{"compound": "D019 Ti3In", "space_group": "P6_3/mmc", "system": "at 300 K", "method": "DFT-r2SCAN", "median mean free path of heat carriers [nm]": 24, "median v_g (heat carriers) [km s⁻¹]": 2.7, "median relaxation time of heat-carrying phonons [ps]": 8.9}
{"compound": "Co10Ge3O16", "space_group": "R-3m", "system": "at 300 K", "method": "r2SCAN+U", "median mean free path of heat carriers [nm]": 64, "median v_g (heat carriers) [km s⁻¹]": 3.5, "median relaxation time of heat-carrying phonons [ps]": 16}
{"compound": "BaSrMgTe3", "space_group": "Pnma", "system": "at 600 K", "method": "r2SCAN+rVV10", "median mean free path of heat carriers [nm]": 6.2, "median v_g (heat carriers) [km s⁻¹]": 1.7, "median relaxation time of heat-carrying phonons [ps]": 3.6}
{"compound": "BaSF", "space_group": "C2/m", "system": "at 300 K", "method": "DFT-r2SCAN", "median mean free path of heat carriers [nm]": 16, "median v_g (heat carriers) [km s⁻¹]": 2.0, "median relaxation time of heat-carrying phonons [ps]": 7.6}
{"compound": "RbSc5Te8", "space_group": "C2/m", "system": "at 300 K", "method": "r2SCAN+rVV10", "median mean free path of heat carriers [nm]": 8.6, "median v_g (heat carriers) [km s⁻¹]": 1.5, "median relaxation time of heat-carrying phonons [ps]": 6.5}
{"compound": "Nd3CuSiS7", "space_group": "P6_3", "system": "at 300 K", "method": "DFT-r2SCAN", "median mean free path of heat carriers [nm]": 45, "median v_g (heat carriers) [km s⁻¹]": 2.6, "median relaxation time of heat-carrying phonons [ps]": 18}
{"compound": "C40 tantalum disilicide", "space_group": "P6_422", "system": "at 300 K", "method": "DFT-r2SCAN", "median mean free path of heat carriers [nm]": 180, "median v_g (heat carriers) [km s⁻¹]": 3.8, "median relaxation time of heat-carrying phonons [ps]": 39}
{"compound": "La5O2NS4", "space_group": "C2/m", "system": "at 300 K", "method": "DFT-r2SCAN", "median mean free path of heat carriers [nm]": 42, "median v_g (heat carriers) [km s⁻¹]": 2.5, "median relaxation time of heat-carrying phonons [ps]": 14}
{"compound": "Gd2GeO5", "space_group": "Pnma", "system": "at 600 K", "method": "DFT-r2SCAN", "median mean free path of heat carriers [nm]": 34, "median v_g (heat carriers) [km s⁻¹]": 2.9, "median relaxation time of heat-carrying phonons [ps]": 10}
{"compound": "HgGa4P4Se", "space_group": "R3m", "system": "at 600 K", "method": "DFT-r2SCAN", "median mean free path of heat carriers [nm]": 10, "median v_g (heat carriers) [km s⁻¹]": 2.3, "median relaxation time of heat-carrying phonons [ps]": 4.6}
{"compound": "GaGeAsS", "space_group": "P3m1", "system": "at 600 K", "method": "r2SCAN+rVV10", "median mean free path of heat carriers [nm]": 38, "median v_g (heat carriers) [km s⁻¹]": 2.4, "median relaxation time of heat-carrying phonons [ps]": 14}
{"compound": "NiSnF6", "space_group": "R-3", "system": "at 600 K", "method": "r2SCAN+U", "median mean free path of heat carriers [nm]": 9.7, "median v_g (heat carriers) [km s⁻¹]": 2.9, "median relaxation time of heat-carrying phonons [ps]": 3.3}